First-principles data

According to DFT-HSE06, Ba3Ta2CrO9 (P-3m1) (uniaxial strain ε = +2% along [0001]) has a calculated energy band gap of 0.00 eV.